Computed values

silicon (space group Fd-3m), 90° Shockley partial dislocation with an B interstitial, Burgers vector 1/6⟨112⟩, line along ⟨110⟩, glide plane (111), core structure: glide set, with the double-period reconstruction, one defect per 15.4 Å of line by HSE06 on r2SCAN geometries (remark: the same calculation in r2SCAN missed its lab check; the core shifts or is rebuilt, so it depends on the defects' spacing) => segregation energy from the bulk (charge state +1) to the dislocation core (charge state 0), Fermi level at mid-gap, sign chosen so that positive means attraction 1.94 eV, defect–dislocation interaction energy at defect charge q = -1, with attraction counted as positive 2.39 eV
gallium arsenide (space group F-43m), Zn interstitial at the Ga-core 30° Shockley partial dislocation, Burgers vector 1/6⟨112⟩, line along ⟨110⟩, glide plane (111), core structure: glide set, with its core atoms paired along the line, one defect per 16.0 Å of line by r2SCAN (remark: this method missed its lab check in Si; the core shifts or is rebuilt, so it depends on the defects' spacing; includes the potential of a charged line, which depends on the cell) => dislocation binding energy for a Fermi level 0.18 eV above the valence band maximum, positive if attractive 1.35 eV, dislocation binding energy for a Fermi level 0.88 eV above the valence band maximum, positive if attractive 1.35 eV
SiC (space group F-43m), Al on Si's site at the C core of the Lomer edge dislocation, Burgers vector 1/2⟨110⟩, line along ⟨110⟩, glide plane (001), core structure: 5/7 ring, one defect per 12.3 Å of line by r2SCAN (remark: this method missed its lab check in Si; the crystal between the cell's cores is strongly sheared) => defect–dislocation interaction energy at defect charge q = -1, with attraction counted as positive 1.22 eV